rutile germanium dioxide (P4_2/mnm, #136), substitutional N on the O site (NO), defect charge of -1 by DFT-PBEsol => N–Ge distance to the 3 nearest Ge neighbors 1.84 Å, N–Ge stretching force constant for the 3 nearest Ge neighbors 15.7 eV/Å², nearest-neighbor N–O distance 2.48 Å, N–O stretching force constant for the nearest O atom 6.6 eV/Å²
zinc-blende GeSi (F-43m, #216), N at an interstitial site (N_i), ordered structure, -1 charge state by DFT-HSE06 (remark: from a small supercell, whose images affect the defect strongly) => nitrogen–germanium separation for the 2nd to 3rd closest neighbouring germanium atoms 3.19 Å, bond-stretching force constant between nitrogen and each of its 2nd to 3rd closest germanium atoms 0.8 eV/Å²